DFT results

formula  symmetry  theory  result
hexagonal NiCsF3  P63/mmc  GGA-PBE  density 4.41 g/cm³; energy above competing phases -45 meV/atom; cohesive energy 3.96 eV/atom
V9Mn2K2O17  P21/m  r2SCAN+U  density 4.16 g/cm³; energy above competing phases 29 meV/atom